Calculated properties

r2SCAN+rVV10 run on C15H15IN2O4 [#9] finished: energy above the convex hull = 256 meV/atom, cohesive energy of the solid = 4.89 eV atom⁻¹, mass density = 1.80 g/cm^3, formation enthalpy with spin-orbit coupling = -0.212 eV atom⁻¹
HSE06 hybrid DFT run on (N2H6)(H2PO4)2 [#14] finished: computed minimum direct band gap = 7.86 eV, computed band-gap energy (incl. SOC) = 7.83 eV
r2SCAN+rVV10 run on NaGaCl3 [P21/c] finished: average electron effective mass = 3.10 mₑ
r2SCAN+U+rVV10 run on NH4Ni(HCO2)Cl2 [#15] finished: on-site magnetic moment m_Ni = 1.66 μB, on-site magnetic moment m_Cl = 0.09 μB
r2SCAN meta-GGA run on Ca2RhAu [#123] finished: Im ε_inter at ħω = 0.5 eV = 46, Im ε_inter at ħω = 0.75 eV = 45, Im ε_inter at ħω = 1 eV = 50, Im ε_inter at ħω = 1.25 eV = 34, Im ε_inter at ħω = 1.5 eV = 22, Im ε_inter at ħω = 2 eV = 10
HSE06 hybrid DFT run on Pr2Pd2O7 [#227] (remark: 4f levels left out) finished: computed energy band gap = 2.12 eV
r2SCAN+rVV10 run on Ba2MnSe4 [#62] finished: principal EFG component V_zz at the Mn site = -2.11 ×10²¹ V/m², EFG asymmetry (Mn) = 0.06, modulus of the manganese nuclear quadrupole coupling e²Qq/h = 16.9 MHz, maximum manganese nuclear quadrupole resonance (NQR) frequency = 5.05 MHz
r2SCAN meta-GGA run on CaSn(PO4)2 [#15] finished: average Bader charge of Ca = 1.70 e, average Bader charge of Sn = 2.72 e, average Bader charge of P = 3.88 e, average Bader charge of O = -1.52 e
r2SCAN+U run on Cr(SO4)F [#15] finished: average electron effective mass = 1.70 mₑ
r2SCAN meta-GGA run on Cu2ZnInSe4 [#121] finished: optical absorption per unit volume of a small spherical particle in water between 400 and 700 nm = 5.0 μm²/μm³, optical absorption per unit volume of a small spherical particle in water between 700 and 1350 nm = 17 μm²/μm³
r2SCAN meta-GGA run on LaHfSbO6 [P312] finished: splitting of the top two valence bands = 0.04 eV
r2SCAN+rVV10 shifted to the HSE06 gap run on BiGeTe3 [P-31m] finished: n_∞ = 3.92, electronic part of the relative permittivity (ε_el) = 15.4, 589 nm refractive index = 5.11, birefringence in the long-wavelength limit = 0.174, birefringence (λ = 589 nm) = 1.026, lowest photon energy with direct absorption coefficient α_dir ≥ 1 μm⁻¹ = 1.12 eV